Simulation summary

tetragonal (P42/nmc) HfO2 with Ga on 12.5% of the cation sites and Nb on 12.5% of the cation sites, stress-free, one quasi-random Hf24Ga4Nb4O64 cell by DFT (PBEsol) (remark: not checked against measurements; the tetragonal cell is distorted, and is tetragonal only on average) → shortest axis of the pseudocubic unit cell 5.006 Å, intermediate pseudocubic lattice parameter 5.017 Å, max(apc, bpc, cpc) 5.254 Å
orthorhombic HfO2 (Pbcn, nonpolar) doped with 12.5 cation% Y and 6.25 anion% F, stress-free, one quasi-random Hf28Y4O60F4 cell by r2SCAN+rVV10 (remark: not checked against measurements) → shortest axis of the pseudocubic unit cell 4.999 Å, intermediate pseudocubic lattice parameter 5.203 Å, max(apc, bpc, cpc) 5.627 Å
polar orthorhombic (Pca21) HfO2, clamped to the polar phase's (101) plane at +2% biaxial strain, in its own lowest orientation by DFT (PBEsol) (remark: not checked against measurements) → shortest axis of the pseudocubic unit cell 5.051 Å, intermediate pseudocubic lattice parameter 5.118 Å, max(apc, bpc, cpc) 5.238 Å
tetragonal P42/nmc Hf0.5Zr0.5O2 with Mg substituting 6.25% of the cation sites and charge-compensating vacancies on 3.12% of the O sites, clamped to the polar phase's (001) plane at +2% biaxial strain, in its own lowest orientation, one quasi-random Hf15Zr15Mg2O62 cell by r2SCAN+rVV10 (remark: not checked against measurements; the tetragonal cell is distorted, and is tetragonal only on average) → shortest axis of the pseudocubic unit cell 5.024 Å, intermediate pseudocubic lattice parameter 5.146 Å, max(apc, bpc, cpc) 5.324 Å
tetragonal P42/nmc Hf0.5Zr0.5O2 with Y and Ta substituting 6.25% and 6.25% of the cations, respectively, stress-free, one quasi-random Hf14Zr14Y2Ta2O64 cell by DFT (r2SCAN) (remark: not checked against measurements) → shortest axis of the pseudocubic unit cell 5.088 Å, intermediate pseudocubic lattice parameter 5.093 Å, max(apc, bpc, cpc) 5.228 Å
Al/Nb-codoped HfO2 in the antipolar Pbca phase, 12.5 cation% Al and 12.5 cation% Nb, stress-free, one quasi-random Hf24Al4Nb4O64 cell by DFT (LDA) (remark: not checked against measurements) → shortest axis of the pseudocubic unit cell 4.887 Å, intermediate pseudocubic lattice parameter 4.956 Å, max(apc, bpc, cpc) 5.118 Å
co-substituted orthorhombic HfO2 (space group Pbcn, No. 60) with cation-site occupancies of 6.25% Al and 6.25% Sc and 3.12% of the O sublattice unoccupied to balance the charge, stress-free, one quasi-random Hf28Al2Sc2O62 cell by DFT (PBEsol) (remark: not checked against measurements) → shortest axis of the pseudocubic unit cell 4.924 Å, intermediate pseudocubic lattice parameter 5.158 Å, max(apc, bpc, cpc) 5.604 Å
tetragonal P42/nmc HfO2 with Mg substituting 3.12% of the cation sites and charge-compensating vacancies on 1.56% of the O sites, clamped to the polar phase's (001) plane at -1% biaxial strain, in its own lowest orientation, one quasi-random Hf31MgO63 cell by r2SCAN+rVV10 (remark: not checked against measurements; the tetragonal cell is distorted, and is tetragonal only on average) → shortest axis of the pseudocubic unit cell 4.965 Å, intermediate pseudocubic lattice parameter 5.113 Å, max(apc, bpc, cpc) 5.171 Å
tetragonal (P42/nmc) ZrO2 with Ba on 3.12% of the cation sites and compensating vacancies on 1.56% of the O sites, clamped to the polar phase's (111) plane at -1% biaxial strain, in its own lowest orientation, one quasi-random Zr31BaO63 cell by DFT (LDA) (remark: not checked against measurements) → shortest axis of the pseudocubic unit cell 5.049 Å, intermediate pseudocubic lattice parameter 5.054 Å, max(apc, bpc, cpc) 5.131 Å
monoclinic (P21/c) HfO2 with Ca on 3.12% of the cation sites and Nb on 6.25% of the cation sites, stress-free, one quasi-random Hf29Nb2CaO64 cell by hybrid DFT (HSE06) (remark: not checked against measurements) → shortest axis of the pseudocubic unit cell 5.125 Å, intermediate pseudocubic lattice parameter 5.174 Å, max(apc, bpc, cpc) 5.302 Å
antipolar orthorhombic (Pbca) ZrO2 with Bi on 12.5% of the cation sites and compensating vacancies on 3.12% of the O sites, stress-free, one quasi-random Zr28Bi4O62 cell by DFT (r2SCAN) (remark: not checked against measurements) → shortest axis of the pseudocubic unit cell 5.099 Å, intermediate pseudocubic lattice parameter 5.171 Å, max(apc, bpc, cpc) 5.309 Å
Mg-doped antipolar orthorhombic Pbca ZrO2 with 3.12% Mg on the cation sites and 1.56% charge-compensating O vacancies on the O sites, clamped to the polar phase's (001) plane at +1% biaxial strain, in its own lowest orientation, one quasi-random Zr31MgO63 cell by DFT (LDA) (remark: not checked against measurements) → shortest axis of the pseudocubic unit cell 4.951 Å, intermediate pseudocubic lattice parameter 5.064 Å, max(apc, bpc, cpc) 5.255 Å
tetragonal (P42/nmc) HfO2 with Ce on 12.5% of the cation sites, with the dopants filling adjacent cation planes in turn, normal to the polar phase's c axis, stress-free, Hf28Ce4O64 cell by DFT (LDA) (remark: the tetragonal cell is distorted, and is tetragonal only on average) → shortest axis of the pseudocubic unit cell 5.077 Å, intermediate pseudocubic lattice parameter 5.089 Å, max(apc, bpc, cpc) 5.108 Å
12.5 cat.% Mo-doped tetragonal ZrO2 (P42/nmc) with compensating vacancies on 6.25% of cation sites, stress-free, one quasi-random Zr26Mo4O64 cell by DFT (PBEsol) (remark: not checked against measurements; the tetragonal cell is distorted, and is tetragonal only on average) → shortest axis of the pseudocubic unit cell 5.089 Å, intermediate pseudocubic lattice parameter 5.096 Å, max(apc, bpc, cpc) 5.175 Å
HfO2:Y,Nb (6.25 and 6.25 cat%, respectively) in the monoclinic P21/c phase, clamped to the polar phase's (001) plane at +2% biaxial strain, in its own lowest orientation, one quasi-random Hf28Y2Nb2O64 cell by r2SCAN+rVV10 (remark: not checked against measurements) → shortest axis of the pseudocubic unit cell 5.125 Å, intermediate pseudocubic lattice parameter 5.131 Å, max(apc, bpc, cpc) 5.345 Å
HfO2:Al,Nb (6.25 and 6.25 cat%, respectively) in the monoclinic P21/c phase, clamped to the polar phase's (001) plane at 0% biaxial strain, in its own lowest orientation, one quasi-random Hf28Al2Nb2O64 cell by r2SCAN+rVV10 (remark: not checked against measurements) → shortest axis of the pseudocubic unit cell 4.979 Å, intermediate pseudocubic lattice parameter 5.218 Å, max(apc, bpc, cpc) 5.235 Å
polar orthorhombic (Pca21) HfO2 with Si on 6.25% of the cation sites, clamped to the polar phase's (001) plane at -3% biaxial strain, in its own lowest orientation, one quasi-random Hf30Si2O64 cell by r2SCAN+rVV10 (remark: not checked against measurements) → shortest axis of the pseudocubic unit cell 4.838 Å, intermediate pseudocubic lattice parameter 5.112 Å, max(apc, bpc, cpc) 5.280 Å
Be-doped antipolar orthorhombic Pbca Hf0.5Zr0.5O2 with 3.12% Be on the cation sites and 1.56% charge-compensating O vacancies on the O sites, stress-free, one quasi-random Zr16Hf15BeO63 cell by DFT (LDA) (remark: not checked against measurements) → shortest axis of the pseudocubic unit cell 4.955 Å, intermediate pseudocubic lattice parameter 5.026 Å, max(apc, bpc, cpc) 5.200 Å
non-polar orthorhombic (Pbcn) HfO2 with In on 12.5% of the cation sites and Ta on 12.5% of the cation sites, stress-free, one quasi-random Hf24In4Ta4O64 cell by DFT (PBEsol) (remark: not checked against measurements) → shortest axis of the pseudocubic unit cell 4.886 Å, intermediate pseudocubic lattice parameter 5.200 Å, max(apc, bpc, cpc) 5.732 Å
Sr-doped antipolar orthorhombic Pbca ZrO2 with 3.12% Sr on the cation sites and 1.56% charge-compensating O vacancies on the O sites, clamped to the polar phase's (001) plane at +3% biaxial strain, in its own lowest orientation, one quasi-random Zr31SrO63 cell by DFT (r2SCAN) (remark: not checked against measurements) → shortest axis of the pseudocubic unit cell 4.939 Å, intermediate pseudocubic lattice parameter 5.230 Å, max(apc, bpc, cpc) 5.456 Å
P21/c Hf0.5Zr0.5O2 with 6.25% of the cations replaced by Ce, clamped to the polar phase's (001) plane at -1% biaxial strain, in its own lowest orientation, one quasi-random Hf15Zr15Ce2O64 cell by DFT (r2SCAN) (remark: not checked against measurements) → shortest axis of the pseudocubic unit cell 5.028 Å, intermediate pseudocubic lattice parameter 5.233 Å, max(apc, bpc, cpc) 5.363 Å
Al-doped antipolar orthorhombic Pbca HfO2 with 18.8% Al on the cation sites and 4.69% charge-compensating O vacancies on the O sites, stress-free, one quasi-random Hf26Al6O61 cell by r2SCAN+rVV10 (remark: not checked against measurements) → shortest axis of the pseudocubic unit cell 5.001 Å, intermediate pseudocubic lattice parameter 5.001 Å, max(apc, bpc, cpc) 5.137 Å
tetragonal (P42/nmc) Hf0.5Zr0.5O2 with La on 6.25% of the cation sites and compensating vacancies on 1.56% of the O sites, clamped to the polar phase's (111) plane at 0% biaxial strain, in its own lowest orientation, one quasi-random Hf15Zr15La2O63 cell by DFT (LDA) (remark: not checked against measurements; the tetragonal cell is distorted, and is tetragonal only on average) → shortest axis of the pseudocubic unit cell 5.062 Å, intermediate pseudocubic lattice parameter 5.070 Å, max(apc, bpc, cpc) 5.150 Å
Ni-substituted m-phase HfO2 (P21/c) with a Ni cation fraction of 6.25% and a compensating O-vacancy fraction of 3.12%, stress-free, one quasi-random Hf30Ni2O62 cell by DFT (PBEsol) (remark: not checked against measurements) → shortest axis of the pseudocubic unit cell 5.101 Å, intermediate pseudocubic lattice parameter 5.153 Å, max(apc, bpc, cpc) 5.275 Å
cation-anion co-doped m-ZrO2 (P21/c), La on 3.12% of cation sites, F on 1.56% of anion sites, stress-free, one quasi-random Zr31LaO63F cell by DFT (r2SCAN) (remark: not checked against measurements) → shortest axis of the pseudocubic unit cell 5.183 Å, intermediate pseudocubic lattice parameter 5.240 Å, max(apc, bpc, cpc) 5.351 Å
tetragonal P42/nmc ZrO2 with Gd substituting 12.5% of the cation sites and charge-compensating vacancies on 3.12% of the O sites, clamped to the polar phase's (111) plane at -2% biaxial strain, in its own lowest orientation, one quasi-random Zr28Gd4O62 cell by DFT (LDA) (remark: not checked against measurements) → shortest axis of the pseudocubic unit cell 5.067 Å, intermediate pseudocubic lattice parameter 5.079 Å, max(apc, bpc, cpc) 5.087 Å
Sr-substituted m-phase ZrO2 (P21/c) with a Sr cation fraction of 6.25% and a compensating O-vacancy fraction of 3.12%, stress-free, one quasi-random Zr30Sr2O62 cell by hybrid DFT (HSE06) (remark: not checked against measurements) → shortest axis of the pseudocubic unit cell 5.176 Å, intermediate pseudocubic lattice parameter 5.208 Å, max(apc, bpc, cpc) 5.353 Å
tetragonal (P42/nmc) ZrO2 with Sr on 6.25% of the cation sites and compensating vacancies on 3.12% of the O sites, clamped to the polar phase's (111) plane at +2% biaxial strain, in its own lowest orientation, one quasi-random Zr30Sr2O62 cell by r2SCAN+rVV10 (remark: not checked against measurements; the tetragonal cell is distorted, and is tetragonal only on average) → shortest axis of the pseudocubic unit cell 5.132 Å, intermediate pseudocubic lattice parameter 5.163 Å, max(apc, bpc, cpc) 5.253 Å
tetragonal P42/nmc HfO2 with Y substituting 6.25% of the cation sites and charge-compensating vacancies on 1.56% of the O sites, clamped to the polar phase's (001) plane at -3% biaxial strain, in its own lowest orientation, one quasi-random Hf30Y2O63 cell by DFT (r2SCAN) (remark: not checked against measurements) → shortest axis of the pseudocubic unit cell 4.894 Å, intermediate pseudocubic lattice parameter 5.103 Å, max(apc, bpc, cpc) 5.232 Å
antipolar orthorhombic Pbca ZrO2 with a germanium cation fraction of 6.25%, clamped to the polar phase's (001) plane at -2% biaxial strain, in its own lowest orientation, one quasi-random Zr30Ge2O64 cell by DFT (r2SCAN) (remark: not checked against measurements) → shortest axis of the pseudocubic unit cell 4.952 Å, intermediate pseudocubic lattice parameter 5.123 Å, max(apc, bpc, cpc) 5.212 Å
polar orthorhombic (Pca21) ZrO2 with Y on 6.25% of the cation sites and compensating vacancies on 1.56% of the O sites, clamped to the polar phase's (001) plane at -2% biaxial strain, in its own lowest orientation, one quasi-random Zr30Y2O63 cell by DFT (LDA) (remark: not checked against measurements) → shortest axis of the pseudocubic unit cell 4.931 Å, intermediate pseudocubic lattice parameter 5.116 Å, max(apc, bpc, cpc) 5.247 Å
tetragonal (P42/nmc) HfO2 with Sn on 25% of the cation sites, stress-free, one quasi-random Hf24Sn8O64 cell by r2SCAN+rVV10 (remark: not checked against measurements; the tetragonal cell is distorted, and is tetragonal only on average) → shortest axis of the pseudocubic unit cell 5.051 Å, intermediate pseudocubic lattice parameter 5.070 Å, max(apc, bpc, cpc) 5.280 Å